Au1 C2 K1 in P4/mmm | DFT-r2SCAN | electron effective mass mn* (density of states) 1.0 m_0 | effective conduction band density of states (300 K) 2.7e+19 cm^-3 | energy of the next conduction band above the lowest one 1.72 eV | effective mass of a hole (m*h) 0.81 m_0 | density-of-states mass md* for holes 2.5 m_0 | Nv at room temperature 9.8e+19 cm^-3
RbCuMoCl6 in C2 | r2SCAN+U+rVV10 | electron effective mass mn* (density of states) 11 m_0 | effective conduction band density of states (300 K) 9.2e+20 cm^-3 | CB1–CB2 separation within the CBM spin channel 2.79 eV | effective mass of a hole (m*h) 12 m_0 | density-of-states mass md* for holes 7.9 m_0 | Nv at room temperature 5.6e+20 cm^-3
As1 Fr1 K2 in Fm-3m | r2SCAN+rVV10 | electron effective mass mn* (density of states) 0.14 m_0 | effective conduction band density of states (300 K) 1.3e+18 cm^-3 | energy of the next conduction band above the lowest one 1.22 eV | effective mass of a hole (m*h) 1.1 m_0 | density-of-states mass md* for holes 13 m_0 | Nv at room temperature 1.2e+21 cm^-3
Cu2 K2 S4 Ti1 in P42/mcm | DFT-r2SCAN | electron effective mass mn* (density of states) 1.1 m_0 | effective conduction band density of states (300 K) 3e+19 cm^-3 | energy of the next conduction band above the lowest one 0.03 eV | effective mass of a hole (m*h) 1.7 m_0 | density-of-states mass md* for holes 2.2 m_0 | Nv at room temperature 8e+19 cm^-3
Eu1 O3 Sc1 in Pnma | DFT-r2SCAN | electron effective mass mn* (density of states) 14 m_0 | effective conduction band density of states (300 K) 1.3e+21 cm^-3 | CB1–CB2 separation within the CBM spin channel 0.00 eV | energy of the opposite-spin conduction band minimum above the CBM 3.88 eV | effective mass of a hole (m*h) 4.2 m_0 | density-of-states mass md* for holes 4.3 m_0
Cl3 Lu2 N1 in C2/m | r2SCAN+rVV10 | electron effective mass mn* (density of states) 1.5 m_0 | effective conduction band density of states (300 K) 4.6e+19 cm^-3 | energy of the next conduction band above the lowest one 1.44 eV | effective mass of a hole (m*h) 2.6 m_0 | density-of-states mass md* for holes 8.1 m_0 | Nv at room temperature 5.8e+20 cm^-3
Cs1 F5 Pd2 in Imma | DFT-r2SCAN | electron effective mass mn* (density of states) 11 m_0 | effective conduction band density of states (300 K) 9.8e+20 cm^-3 | CB1–CB2 separation within the CBM spin channel 0.00 eV | effective mass of a hole (m*h) 1.4 m_0 | density-of-states mass md* for holes 3.9 m_0 | Nv at room temperature 1.9e+20 cm^-3
Al3 C3 Tm1 in P63/mmc | DFT-r2SCAN | electron effective mass mn* (density of states) 0.86 m_0 | effective conduction band density of states (300 K) 2e+19 cm^-3 | energy of the next conduction band above the lowest one 0.17 eV | effective mass of a hole (m*h) 0.37 m_0 | density-of-states mass md* for holes 0.55 m_0 | Nv at room temperature 1e+19 cm^-3
Cl9 Cs3 Na2 Pu1 in P-3m1 | r2SCAN+rVV10 | electron effective mass mn* (density of states) 8.2 m_0 | effective conduction band density of states (300 K) 5.9e+20 cm^-3 | CB1–CB2 separation within the CBM spin channel 0.21 eV | energy of the opposite-spin conduction band minimum above the CBM 1.08 eV | effective mass of a hole (m*h) 3.8 m_0 | density-of-states mass md* for holes 8.7 m_0
ScWN3 in R3c | DFT-r2SCAN | electron effective mass mn* (density of states) 2.5 m_0 | effective conduction band density of states (300 K) 9.8e+19 cm^-3 | energy of the next conduction band above the lowest one 0.13 eV | effective mass of a hole (m*h) 1.8 m_0 | density-of-states mass md* for holes 9.8 m_0 | Nv at room temperature 7.7e+20 cm^-3
Au1 Br3 Ce4 N4 in Amm2 | DFT-r2SCAN | electron effective mass mn* (density of states) 34 m_0 | effective conduction band density of states (300 K) 5.1e+21 cm^-3 | energy of the next conduction band above the lowest one 0.00 eV | effective mass of a hole (m*h) 1.7 m_0 | density-of-states mass md* for holes 3.1 m_0 | Nv at room temperature 1.3e+20 cm^-3
AgCuIn10S16 in P-4m2 | DFT-r2SCAN | electron effective mass mn* (density of states) 0.13 m_0 | effective conduction band density of states (300 K) 1.1e+18 cm^-3 | energy of the next conduction band above the lowest one 1.03 eV | effective mass of a hole (m*h) 1.9 m_0 | density-of-states mass md* for holes 4.6 m_0 | Nv at room temperature 2.5e+20 cm^-3